DFT results

low-density amorphous InGaZnO4 (5.53 g/cm³), Zn atom (bonded to 4 O; 3.46 Å from the defect) at an O vacancy holding one H (charge +1; as H on metal; the missing O was bonded to 2 In and 1 Zn; nearest metals In at 1.9 Å, In at 2.0 Å, In at 3.2 Å, Zn at 3.4 Å and In at 3.4 Å)
functional: DFT-r2SCAN
remark: such values missed their lab check; a learned potential made the glass; includes a lasting rearrangement of the glass
quadrupole coupling C_Q of ⁶⁷Zn: -32.1 MHz
field-gradient asymmetry η: 0.87